First-principles data

cubic InKFr2Cl6 (Fm-3m)
functional: SCAN
E_form: -1.96 eV atom⁻¹

orthorhombic Al2Ru3Si (Cmmm)
functional: HSE06
remark: doubtful: it includes the strain energy of another functional's geometry
E_form: -0.92 eV atom⁻¹

monoclinic CoPtMo (P21/m)
functional: LDA
remark: doubtful: it includes the strain energy of another functional's geometry
E_form: -0.23 eV atom⁻¹

CoPtNi2Si4 (Pmm2)
functional: PET-OMat-S (machine-learned potential)
E_form: -0.46 eV atom⁻¹